{"formula": "Sr3Ta6Si4O26", "sg": "P-62m", "xc": "DFT-r2SCAN", "E(VB) − E(VB−1) [eV]": 0.00}
{"formula": "C17H12N2O3", "sg": "#9", "xc": "r2SCAN+rVV10", "E(VB) − E(VB−1) [eV]": 0.00}
{"formula": "C11H9N3", "sg": "#2", "xc": "r2SCAN+rVV10", "E(VB) − E(VB−1) [eV]": 0.20}
{"formula": "cesium potassium gold sulfide (Cs3KAu6S5)", "sg": "#157", "xc": "r2SCAN+rVV10", "E(VB) − E(VB−1) [eV]": 0.00}
{"formula": "Al2P2Se6", "sg": "R3", "xc": "r2SCAN+rVV10", "E(VB) − E(VB−1) [eV]": 1.33}
{"formula": "C9H7ClO2", "sg": "#14", "xc": "r2SCAN+rVV10", "E(VB) − E(VB−1) [eV]": 0.00}
{"formula": "niobium pentoxide (Nb2O5)", "sg": "#19", "xc": "DFT-r2SCAN", "E(VB) − E(VB−1) [eV]": 0.00}
{"formula": "C12H11Br2NO4", "sg": "#2", "xc": "r2SCAN+rVV10", "E(VB) − E(VB−1) [eV]": 0.01}
{"formula": "magnesium cadmium indium chloride (MgCdIn2Cl6)", "sg": "#99", "xc": "r2SCAN+rVV10", "E(VB) − E(VB−1) [eV]": 0.00}
{"formula": "KHAs2O6", "sg": "#14", "xc": "DFT-r2SCAN", "E(VB) − E(VB−1) [eV]": 0.00}
{"formula": "lead tin tungsten oxide (Pb4Sn3WO13)", "sg": "#160", "xc": "DFT-r2SCAN", "E(VB) − E(VB−1) [eV]": 0.22}
{"formula": "Cu3AsS3", "sg": "#15", "xc": "DFT-r2SCAN", "E(VB) − E(VB−1) [eV]": 0.00}
{"formula": "lithium thallium copper chloride (Li2TlCuCl4)", "sg": "#63", "xc": "DFT-r2SCAN", "E(VB) − E(VB−1) [eV]": 0.00}
{"formula": "RbSrBrCl2", "sg": "#127", "xc": "r2SCAN+rVV10", "E(VB) − E(VB−1) [eV]": 0.00}
{"formula": "C18H12N6", "sg": "#2", "xc": "r2SCAN+rVV10", "E(VB) − E(VB−1) [eV]": 0.00}
{"formula": "C5H7CdCl2NO2", "sg": "#19", "xc": "r2SCAN+rVV10", "E(VB) − E(VB−1) [eV]": 0.00}
{"formula": "strontium cadmium antimonide (SrCd2Sb2)", "sg": "#164", "xc": "r2SCAN+rVV10", "E(VB) − E(VB−1) [eV]": 0.00}
{"formula": "lithium strontium iodide (Li2SrI4)", "sg": "#12", "xc": "r2SCAN+rVV10", "E(VB) − E(VB−1) [eV]": 0.20}
{"formula": "cesium strontium copper chloride (Cs2SrCu2Cl6)", "sg": "#12", "xc": "r2SCAN+rVV10", "E(VB) − E(VB−1) [eV]": 0.00}
{"formula": "cesium potassium copper phosphide (Cs3K2CuP2)", "sg": "#166", "xc": "r2SCAN+rVV10", "E(VB) − E(VB−1) [eV]": 0.00}
{"formula": "Rb5PSe4Cl2", "sg": "#38", "xc": "r2SCAN+rVV10", "E(VB) − E(VB−1) [eV]": 0.14}
{"formula": "C20H15ClN2O", "sg": "#2", "xc": "r2SCAN+rVV10", "E(VB) − E(VB−1) [eV]": 0.20}
{"formula": "C9H15NO2", "sg": "#1", "xc": "r2SCAN+rVV10", "E(VB) − E(VB−1) [eV]": 0.10}
{"formula": "Na2Cd2PoO6", "sg": "#12", "xc": "DFT-r2SCAN", "E(VB) − E(VB−1) [eV]": 0.18}